DFT-r2SCAN run on Pa-Pt-In compound PaPt2In [P63/mmc], He interstitial finished: binding energy of one added He atom = -1.49 eV, volume that one added He atom takes up = 2.9 Å³, change of the cell's net moment with one He atom added = 0.00 μB